DFT results

Ge3Hf3N8 in P-6; DFT-PBEsol; calculated direct gap Eg,dir: 1.540 eV
YGa2N3 in Cm; HSE06@PBE; calculated direct gap Eg,dir: 2.441 eV
ordered In0.25Ga0.75Te in P3m1; HSE06@PBE; calculated direct gap Eg,dir: 0.834 eV
calcium pyroniobate in Fd-3m, (110)-plane biaxial strain: +0.5%; WC; calculated direct gap Eg,dir: 1.589 eV
lanthanum copper oxyselenide in P4/nmm, uniaxial strain ∥ [100]: +1%; hybrid DFT (HSE06); calculated direct gap Eg,dir: 2.657 eV [measured: unstrained LaCuOSe (ZrCuSiAs type, P4/nmm): band gap 2.8 eV]
bismuth tellurium iodide in P21/c, constrained to the AuTeI lattice; PBE+D3(BJ); calculated direct gap Eg,dir: 0.537 eV [measured: unstrained BiTeI (P-3m1): band gap 0.38 eV]
ordered Zn0.5Cd0.5SnO3 in R3, pressurized to 10 GPa; PBE0@PBE; calculated direct gap Eg,dir: 4.035 eV
boron antimonide, sheet; HSE06@PBE; calculated direct gap Eg,dir: 0.609 eV